* Sr2Au6In (space group Fm-3m), at 2 GPa: GGA-PBEsol mean atomic volume 22.6 Å^3/atom
* SrMgSi (space group Pnma), -1% uniaxial strain along [100]: PET-MAD-S 1.6 (machine-learned potential) mean atomic volume 25.3 Å^3/atom